Computed values

SnHfO₄ (space group #47)
functional: r2SCAN+rVV10
remark: doubtful: it includes the strain energy of another functional's geometry
formation energy from the elements: -2.96 eV per atom

ordered Ga₀.₅Al₀.₅N (space group #156), C_N center (next to 1 Al and 3 Ga), (0001)-oriented, in-plane biaxial strain of -2%, 1 of 18 sites doped
functional: DFT-PBEsol
remark: doubtful: the moment doesn't fit the electron count, so bands are partly filled on this k-mesh
net spin magnetic moment per cell: 0.776 μB
highest spin moment of any atom: 0.171 μB

(110)-oriented zinc-blende cadmium(II) telluride surface, 9.2-Å-thick slab
functional: DFT-PBEsol
average nearest-neighbor distance: 2.758 Å
vertical distance between the film's topmost and bottommost nuclei: 7.358 Å
min. internuclear distance: 2.752 Å

Mg2SnPBr3 (space group P4/mmm)
functional: DFT-PBEsol
computed energy gap: 0.00 eV

AlSc₅N₆ (space group #157)
functional: DFT-PBE
density: 3.565 g/cm^3
average nearest-neighbor distance: 2.062 Å
lattice constant a: 6.326 Å
lattice parameter c: 4.512 Å
mean separation ⟨d⟩ between aluminum and its 4 closest neighbors: 1.988 Å
mean separation ⟨d⟩ between scandium and its 4 closest neighbors: 2.159 Å

Nb2CN (space group P-3m1), neutral N vacancy, under +2% of biaxial strain in the (0001) plane, 36-atom cell, from the pure elements
functional: DFT (LDA)
remark: doubtful: it includes the strain energy of another functional's geometry
E_form: 2.33 eV

SnCSi₆ (space group #111)
functional: DFT-r2SCAN
volume: 18.7 Å3/atom

ordered Zr₀.₇₅Ti₀.₂₅N (space group #123), C_N center (next to 1 Ti and 5 Zr), 1 in every 16 substituted
functional: DFT-r2SCAN
lattice constant a: 3.205 Å
lattice parameter c: 9.032 Å
mean dopant-site bond length (CN = 6): 2.241 Å
atomic volume change ΔΩ/Ω_0: 0.556 %